Q: What does r²SCAN+rVV10 shifted to the HSE06 gap give for Al1 As2 K2 Rb1 in Ibam?
A: The real part of the refractive index for E ∥ a at 589 nm is 3.00, the refractive index n_b at 589 nm is 2.94 and the index of refraction for c-polarized light (589 nm) is 2.87.

Q: What does r²SCAN+rVV10 shifted to the HSE06 gap give for P6 Sn1 Sr7 in Ibam?
A: The real part of the refractive index for E ∥ a at 589 nm is 3.30, the refractive index n_b at 589 nm is 3.21 and the index of refraction for c-polarized light (589 nm) is 2.95.

Task: estimate the r²SCAN+rVV10 shifted to the HSE06 gap result for Cs1 Rb1 S1 Si1 Te2 in C2/m.
Answer: refractive index n_b at 589 nm 2.02, n(589 nm) at 57° from c 2.20 and refractive index n at 22° from [100] (λ = 589 nm) 2.36

Task: estimate the r²SCAN+rVV10 shifted to the HSE06 gap result for Rb2PbCeSe4 in P2/m.
Answer: n(589 nm) at 34° from c 2.56, refractive index n at 17° from [100] (λ = 589 nm) 2.97 and refractive index n_b at 589 nm 2.92